Computed values

PBEsol run on orthorhombic Mn2Pd5Si (#55) (remark: not the ground state) finished: energy of formation = -0.40 eV per atom
LDA run on rhombohedral ScHfP2 (#166) finished: energy of formation = -1.52 eV per atom
HSE06 run on monoclinic AgCu2Al5 (#8) finished: energy of formation = -0.07 eV per atom
r2SCAN run on tetragonal LiMn2Rh3 (#123) finished: energy of formation = -0.30 eV per atom